Simulation summary

When CoPdNi2 in P4/mmm is calculated with HSE06 hybrid DFT (remark: doubtful: it relaxed to a cell whose proportions differ from the given one's by over 8%), the formation enthalpy is -0.26 eV/atom.
When Mg2AuCu in Fm-3m is calculated with GGA-PBEsol, the formation enthalpy is -0.34 eV/atom.
When CuHg2GaSe3S in P1 is calculated with HSE06 hybrid DFT (remark: doubtful: it includes the strain energy of another functional's geometry), the formation enthalpy is -0.46 eV/atom.
When V4MoC4 in I4/m is calculated with DFT-LDA (remark: doubtful: it includes the strain energy of another functional's geometry), the formation enthalpy is -0.50 eV/atom.
We ran HSE06 hybrid DFT on ScTiB4 in P6/mmm ((1,1) superlattice) (remark: doubtful: it includes the strain energy of another functional's geometry) and found that its formation enthalpy is -1.03 eV/atom.
When Ag2LaCu in F-43m is calculated with GGA-PBEsol, the formation enthalpy is -0.06 eV/atom.
We ran WC on TaCuGe2 in P4/nmm and found that its formation enthalpy is -0.22 eV/atom.
We ran GGA-PBEsol on In4P2AsSb in P3m1 and found that its formation enthalpy is -0.13 eV/atom.
We ran r2SCAN meta-GGA on CdHgSe2 in Cm and found that its formation enthalpy is -0.50 eV/atom.
When Cd8S7Se in P3m1 is calculated with PET-MAD-S 1.6 (machine-learned potential), the formation enthalpy is -0.82 eV/atom.
When SrAg2Cu in R3m is calculated with MACE-MPA-0 (machine-learned potential), the formation enthalpy is -0.12 eV/atom.
We ran SCAN+rVV10 on In3Ga2As4P in Cm (remark: doubtful: the cell isn't fully relaxed) and found that its formation enthalpy is -0.31 eV/atom.